Simulation summary

Formula & System & Method & Remark & Result \\
\hline
low-density amorphous InGaZnO4 (4.75 g/cm³) & O atom (bonded to 2 In, 1 Ga and 1 Zn; 3.80 Å from the defect) at an O vacancy holding two H (charge +2; as one H on metal and a hydroxyl; the missing O was bonded to 2 In, 1 Ga and 1 Zn; nearest metals Ga at 1.9 Å, In at 2.2 Å, In at 2.6 Å, Zn at 2.6 Å and Zn at 3.5 Å) & HSE06 on r²SCAN geometries & such values missed their lab check; a learned potential made the glass & oxygen-17 quadrupolar coupling C_Q 4.30 MHz \\
near-interface Si dangling bond (back bonds: 2 Si, 1 O) in HfO2 on Si(001) & 0.4 Å into the Si from interface 1, the upper (001) face of Si against HfO2, total charge 0, reaction: Si• + HF → Si-F + H & r²SCAN & one path at one site in one model; the released atom ends up bonded, not free; an end point may not be fully relaxed; not checked against measurements & final-state energy on the reaction path, measured from the unreacted neutral dangling bond and isolated HF -1.16 eV; asymptotic reaction energy (separated reactants to separated products) -0.24 eV \\
Ni adatom on Ru(0001) & unreacted with the surface & r²SCAN+rVV10 & this method missed its lab check & energy required to remove the adatom from the surface to vacuum as a free atom 4.05 eV \\
Si(001)-2×1 surface with a single subsurface C atom beneath the reactive site, otherwise clean & reaction H* + H* → H2(g) (recombinative desorption) at neighbouring atoms of two dimers in one row (Si-H and Si-H), 2.36 nm² cell & RPBE//r²SCAN+rVV10 & r2SCAN+rVV10 missed its lab check on barriers; a bare dimer is flat rather than buckled in some state; a state with two lone dangling bonds may have a lower, spin-polarized form & E_act 2.52 eV; backward barrier from the adsorbed products 0.53 eV \\
amorphous SiO2 with 4.1 Si-CH3 per nm² & surface C atom (bonded to 3 H; 1.3 Å below the adsorbate-free surface's top heavy atom) beside reacted atomic Cl (bonded to the surface, from which CH3 came loose), coverage 0.69 per nm² & r²SCAN+rVV10 & one small patch, and a learned potential made the glass; other products may be lower & d_C-H 1.08 Å \\
MoO2I2(g) + 2 SiH4(g) → Mo(s) + 2 SiO(g) + 3 H2(g) + 2 HI(g) & - & CCSD(T) with measured sublimation enthalpies & - & enthalpy of reaction at 298 K 1.99 eV \\
monoclinic (P21/c) HfO2 with Si on 3.12% of the cation sites and Ti on 3.12% of the cation sites & stress-free, one quasi-random Hf30SiTiO64 cell & r²SCAN+rVV10 & - & monoclinic angle β 99.2 °; average volume per cation 34.02 Å^3 \\
Sn-substituted anatase TiO2 (1 Sn on Ti sites per 8 formula units) & (001) film at +2% biaxial strain, space group P2, the ideal anatase cell's axes a ≤ b, single domain at 0 K and fixed strain & r²SCAN+rVV10 with PBEsol's Born charges and ε∞ & this method missed its lab check; functionals disagree on whether it's polar & large-signal out-of-plane permittivity over ±1 MV/cm 26.5; out-of-plane induced polarization at 1 MV/cm 2.26 μC/cm2; stored energy density at an out-of-plane field of 1 MV/cm 1.12 J/cm³ \\